Simulation summary

Electrons in Ba4BiInO8 (Cmmm) was studied in HSE06 + SOC, where its maximum power factor per unit relaxation time (PF/τ) at 300 K equals 2.9 ×10¹⁰ W/(m K² s), its maximum power factor per unit relaxation time (PF/τ) at 600 K equals 7.7 ×10¹⁰ W/(m K² s) and its maximum power factor per unit relaxation time (PF/τ) at 900 K equals 14 ×10¹⁰ W/(m K² s).

SrAgBiSe3 (P21/m) was studied in r2SCAN+rVV10, where its specific isochoric heat capacity cv at T = 298 K equals 0.228 kJ/(kg K).

Within r2SCAN, YWN3 (R3c, no. 161) (remark: signs depend on the cell's orientation) is found to have a purely electronic Pockels coefficient r33 of 4.14 pm/V, a purely electronic Pockels coefficient r51 of 0.96 pm/V, a purely electronic Pockels coefficient r13 of 0.73 pm/V and a purely electronic Pockels coefficient r22 of 0.07 pm/V.

Within r2SCAN+U, Ho2NiB4O10 (P2_1/c, no. 14) (at a temperature of 300 K) is found to have a median heat-carrier MFP of 100 nm, a median phonon group velocity (heat-carrying modes) of 3.7 km/s and a median phonon lifetime (heat-carrying modes) of 28 ps.

P-type carriers in Y6Ge3S14 (P3, no. 143) was studied in HSE06 + SOC (remark: The holes are so heavy that they may hop rather than move in bands, which the calculation assumes), where its Seebeck coefficient α for a doping density of 1e+18/cm³ at 600 K equals 746 uV/K, its Seebeck coefficient α for a doping density of 1e+19/cm³ at 600 K equals 548 uV/K, its Seebeck coefficient α for a doping density of 1e+20/cm³ at 600 K equals 348 uV/K and its Seebeck coefficient α for a doping density of 1e+21/cm³ at 600 K equals 133 uV/K.

Within r2SCAN, monoclinic CsHSO4 is found to have an ε(0) of 6.0.

Within r2SCAN+rVV10, Sr4TeSe3 (P2/c, no. 13) is found to have a largest phonon frequency in the Brillouin zone of 199 cm⁻¹, a maximum ωLO(Γ) of 199 cm⁻¹, an average phonon frequency of 114 cm⁻¹, a Debye temperature θD from the average phonon frequency of 218 K, a largest phonon band gap of 0 cm⁻¹ and an E_ZPE of 21.1 meV atom⁻¹.

P-type carriers in BaAg2SiSeS3 (P1, no. 1) was studied in HSE06 + SOC, where its maximum power factor per unit relaxation time (PF/τ) at 300 K equals 2.8 ×10¹⁰ W/(m K² s), its maximum power factor per unit relaxation time (PF/τ) at 600 K equals 7.6 ×10¹⁰ W/(m K² s) and its maximum power factor per unit relaxation time (PF/τ) at 900 K equals 14 ×10¹⁰ W/(m K² s).

Within r2SCAN+U, Sr2MnTeO6 (I4/m, no. 87) is found to have a nearest-neighbour bond length d(Te–O) of 1.93 angstrom, a nearest-neighbour bond length d(Mn–O) of 2.13 angstrom and a nearest-neighbour bond length d(Sr–O) of 2.61 angstrom.

Within r2SCAN, tetragonal PbTeO3 (at a temperature of 300 K) is found to have a 3rd-order/2nd-order force ratio in percent for thermal displacements with classical statistics of 16, a percentage of the inverse lifetime of heat-carrying phonons due to four-phonon collisions of 18 and an off-diagonal contribution to lattice thermal conductivity in percent of 41.

Within r2SCAN+U, Mg2MnTaO6 (P1, no. 1) (at a temperature of 300 K) is found to have a 3rd-order/2nd-order force ratio in percent for thermal displacements with classical statistics of 15, a percentage of the inverse lifetime of heat-carrying phonons due to four-phonon collisions of 5 and an off-diagonal contribution to lattice thermal conductivity in percent of 5.

Within r2SCAN, BeZnGe2As4 (I-42m, no. 121) is found to have a cell volume per atom of 21.1 Å3/atom.

N-type carriers in tetragonal Rb2KScF6 was studied in r2SCAN + SOC, where its maximum power factor per unit relaxation time (PF/τ) at 300 K equals 3.1 ×10¹⁰ W/(m K² s), its maximum power factor per unit relaxation time (PF/τ) at 600 K equals 6.9 ×10¹⁰ W/(m K² s) and its maximum power factor per unit relaxation time (PF/τ) at 900 K equals 9.8 ×10¹⁰ W/(m K² s).

Electrons in Cd4Te3Se (Pmm2) was studied in r2SCAN + SOC, where its Seebeck coefficient α for a doping density of 1e+18/cm³ at 300 K equals -194 uV/K and its Seebeck coefficient α for a doping density of 1e+19/cm³ at 300 K equals -63 uV/K.

Zr5Pb3Se (P63/mcm) was studied in r2SCAN, where its largest phonon frequency in the Brillouin zone equals 267 cm⁻¹, its average phonon frequency equals 135 cm⁻¹, its Debye temperature θD from the average phonon frequency equals 258 K, its largest phonon band gap equals 0 cm⁻¹, its E_ZPE equals 25.0 meV atom⁻¹ and its specific isochoric heat capacity cv at T = 298 K equals 0.187 kJ/(kg K).

Within r2SCAN, SrCu2SiS4 (I-42m, no. 121) is found to have a vibrational free energy F_vib at T = 50 K of 39 meV atom⁻¹, a vibrational free energy F_vib at T = 100 K of 34 meV atom⁻¹, a vibrational free energy F_vib at T = 200 K of 16 meV atom⁻¹, a vibrational free energy F_vib at T = 298 K of -13 meV atom⁻¹, a vibrational free energy F_vib at T = 600 K of -142 meV atom⁻¹ and a vibrational free energy F_vib at T = 1000 K of -371 meV atom⁻¹.

P-type carriers in Sr4PtO6 (R-3c, no. 167) was studied in HSE06 + SOC (remark: The holes are so heavy that they may hop rather than move in bands, which the calculation assumes), where its Seebeck coefficient α for a doping density of 1e+18/cm³ at 600 K equals 787 uV/K, its Seebeck coefficient α for a doping density of 1e+19/cm³ at 600 K equals 589 uV/K, its Seebeck coefficient α for a doping density of 1e+20/cm³ at 600 K equals 390 uV/K and its Seebeck coefficient α for a doping density of 1e+21/cm³ at 600 K equals 188 uV/K.

Within r2SCAN, spinel CuIn5S8 (at a temperature of 600 K) is found to have a median heat-carrier MFP of 32 nm, a median phonon group velocity (heat-carrying modes) of 2.2 km/s and a median phonon lifetime (heat-carrying modes) of 11 ps.

Within r2SCAN + SOC, orthorhombic PdSe2 (remark: The undoped crystal's own electrons and holes change the coefficient by 10 μV/K or more up to 10²⁰ per cm³ at 300 K, up to 10²⁰ at 600 K and up to 10²⁰ at 900 K, and the second set's often at heavier doping and lower temperature too. Those values, of which some even have their sign reversed, hang on the overlap, and on giving electrons and holes the same relaxation time. r2SCAN can close a real gap. HSE06 gives these bands a gap of 0.57 eV) is found to have a c-axis Seebeck coefficient αc (undoped, T = 300 K) of 108 uV/K, a c-axis Seebeck coefficient αc (undoped, T = 600 K) of 109 uV/K and a c-axis Seebeck coefficient αc (undoped, T = 900 K) of 106 uV/K.

BaV(PO4)2 (C2/m, no. 12) was studied in r2SCAN+U, where its largest phonon frequency in the Brillouin zone equals 1168 cm⁻¹, its average phonon frequency equals 477 cm⁻¹, its Debye temperature θD from the average phonon frequency equals 914 K, its largest phonon band gap equals 208 cm⁻¹, its E_ZPE equals 88.6 meV atom⁻¹ and its specific isochoric heat capacity cv at T = 298 K equals 0.524 kJ/(kg K).

Be5Te3Se2 (I-4m2, no. 119) (at a temperature of 300 K) was studied in r2SCAN, where its cutoff frequency for 50% of the phonon heat transport in 100 nm grains equals 95 cm⁻¹ and its cutoff frequency for 90% of the phonon heat transport in 100 nm grains equals 148 cm⁻¹.

Within r2SCAN + SOC, PbTe (P6_3/mmc, no. 194) (remark: The undoped crystal's own electrons and holes change the coefficient by 10 μV/K or more up to 10²⁰ per cm³ at 300 K, up to 10²¹ at 600 K and up to 10²¹ at 900 K, and the second set's often at heavier doping and lower temperature too. Those values hang on the overlap, and on giving electrons and holes the same relaxation time. r2SCAN can close a real gap. HSE06 gives these bands no gap) is found to have an intrinsic conductivity per unit relaxation time (σ/τ) at T = 300 K of 12 ×10¹⁸ per Ω m s, an intrinsic conductivity per unit relaxation time (σ/τ) at T = 600 K of 17 ×10¹⁸ per Ω m s and an intrinsic conductivity per unit relaxation time (σ/τ) at T = 900 K of 25 ×10¹⁸ per Ω m s.

AlSbO4 (I4_1md, no. 109) (at a temperature of 600 K) was studied in r2SCAN, where its κ_lat (a axis) equals 12 W m⁻¹ K⁻¹, its b-direction phonon thermal conductivity kph equals 12 W m⁻¹ K⁻¹ and its κph ∥ c equals 13 W m⁻¹ K⁻¹.

Within r2SCAN+rVV10, C4H12O14P2Zn (P-1, no. 2) is found to have an average on-site harmonic force constant for zinc of 148 N/m, an average on-site harmonic force constant for hydrogen of 229 N/m, an average on-site harmonic force constant for carbon of 870 N/m, an average on-site harmonic force constant for phosphorus of 1060 N/m and an average on-site harmonic force constant for oxygen of 462 N/m.

Within HSE06 + SOC, n-type carriers in double perovskite Ba2LuSbO6 is found to have a Seebeck coefficient α for a doping density of 1e+18/cm³ at 300 K of -361 uV/K, a Seebeck coefficient α for a doping density of 1e+19/cm³ at 300 K of -175 uV/K and a Seebeck coefficient α for a doping density of 1e+20/cm³ at 300 K of -50 uV/K.

BaZrTeO6 (P-31c) was studied in r2SCAN, where its frequency of the strongest IR mode equals 430 cm⁻¹, its integrated IR intensity (strongest peak) equals 2024 km/mol, its combined IR intensity of all vibrational modes equals 6778 km/mol and its highest infrared-active longitudinal optical mode frequency equals 706 cm⁻¹.

Cu4CrSe4 (I-42m, no. 121) (at a temperature of 300 K) was studied in r2SCAN, where its median heat-carrier MFP equals 90 nm, its median phonon group velocity (heat-carrying modes) equals 2.1 km/s and its median phonon lifetime (heat-carrying modes) equals 33 ps.

ZnPtO3 (R-3, no. 148) was studied in r2SCAN, where its mean phonon frequency ⟨ω⟩ for Zn atoms equals 170 cm⁻¹, its mean phonon frequency ⟨ω⟩ for Pt atoms equals 202 cm⁻¹ and its mean phonon frequency ⟨ω⟩ for O atoms equals 488 cm⁻¹.

MnV5O12 (C2, no. 5) was studied in r2SCAN+U and HSE06, where its C11 equals 112 GPa, its C12 equals 50.7 GPa, its C13 equals 43.2 GPa, its C22 equals 92.6 GPa, its C23 equals 38.1 GPa and its C33 equals 114 GPa.

Within r2SCAN, SrTiGeO5 (P2_1/c, no. 14) (at a temperature of 600 K) is found to have a cutoff frequency for 50% of the phonon heat transport in 100 nm grains of 93 cm⁻¹ and a cutoff frequency for 90% of the phonon heat transport in 100 nm grains of 463 cm⁻¹.

Y8C3NS4 (R-3m, no. 166) was studied in r2SCAN, where its resistivity ρa at T = 300 K equals 23 μΩ-cm and its ρ (I ∥ c) at 300 K equals 25 μΩ-cm.

N-type carriers in SnN2S2 (C2/m, no. 12) was studied in HSE06 + SOC, where its Seebeck coefficient α for a doping density of 1e+18/cm³ at 600 K equals -658 uV/K, its Seebeck coefficient α for a doping density of 1e+19/cm³ at 600 K equals -459 uV/K, its Seebeck coefficient α for a doping density of 1e+20/cm³ at 600 K equals -262 uV/K and its Seebeck coefficient α for a doping density of 1e+21/cm³ at 600 K equals -76 uV/K.